compound  space group  functional  remark  mixing energy relative to LaBr₂Cl and ScBr₂Cl in the Pm structure [meV/atom]
LaScBr₄Cl₂  Pm  r2SCAN+D3(BJ)  doubtful: the cell and its end members may not have kept one structure  74.15